CoPd9Zn2 in P4/mmm | r²SCAN | mean Bader basin volume V_Bader of Co 11.0 Å3 | mean Bader basin volume V_Bader of Pd 15.5 Å3 | mean Bader basin volume V_Bader of Zn 11.2 Å3